## gaseous MeCH=NH, name: ethanimine
ωB97M-V//ωB97X-D3(BJ) results
N 2p share of the orbital emptied by vertical ionization: 66 %
H 1s share of the orbital emptied by vertical ionization: 14 %
N 2s share of the orbital emptied by vertical ionization: 11 %
C 2p share of the orbital emptied by vertical ionization: 6 %
root-mean-square radius of the orbital emptied by vertical ionization: 1.3 Å

## the gas-phase dissociative electron attachment e⁻ + TeO2Cl → TeO2⁻ + Cl
r2SCAN-D4//ωB97X-D3(BJ) results
remark: not checked against measurements
thermochemical threshold energy at 0 K: -0.86 eV

## reaction Cu(hfac)* + O* → Cu* + CF3C(O)2CHC(CF3)O* on Cu(111), hfac: hexafluoroacetylacetonate
optB88-vdW//rev-vdW-DF2 results
remark: this method puts whole depositions too far uphill
reaction energy (each species adsorbed separately): 0.50 eV

## Ti diffusion along the Σ5 (310)[001] symmetric tilt grain boundary in bcc Mo
DFT-r2SCAN results
remark: this method missed its lab check
activation energy including any defect formation (along [001]): 3.02 eV
activation energy including any defect formation (along [1-30]): 3.40 eV
activation energy in the easiest direction minus the bulk's: -1.54 eV
activation energy in the easiest direction minus the bulk's, plus the segregation energy: -1.48 eV